DFT results

[r2SCAN meta-GGA] Y4Pt (I4/m, #87): Fermi-level density of states = 0.56 per eV per atom
[r2SCAN meta-GGA] Zr3Ir2PdZn2Al (Amm2, #38): Fermi-level density of states = 0.67 per eV per atom
[r2SCAN meta-GGA] Y5In4 (P6_3/mcm, #193): Fermi-level density of states = 0.59 per eV per atom
[r2SCAN meta-GGA] NbPdSi (P2_1/m, #11): Fermi-level density of states = 0.50 per eV per atom
[r2SCAN meta-GGA] Zn11InGa (C2/m, #12): Fermi-level density of states = 0.27 per eV per atom
[r2SCAN meta-GGA] BaZn2 (C2/m, #12): Fermi-level density of states = 0.47 per eV per atom
[r2SCAN meta-GGA] Lu5Sn3 (P6_3/mcm, #193): Fermi-level density of states = 0.50 per eV per atom
[r2SCAN meta-GGA] Dy2InGe2 (P4/mbm): Fermi-level density of states = 0.44 per eV per atom
[r²SCAN+U] Ba2MnScO6 (Fm-3m, #225): Fermi-level density of states = 0.40 per eV per atom
[r2SCAN meta-GGA] Ti5VC5 (C2/m, #12): Fermi-level density of states = 0.37 per eV per atom
[r²SCAN+rVV10] Ho2Te5 (Cmcm, #63): Fermi-level density of states = 0.16 per eV per atom
[r2SCAN meta-GGA] Sc6Co5Pt (Cmmm, #65): Fermi-level density of states = 0.35 per eV per atom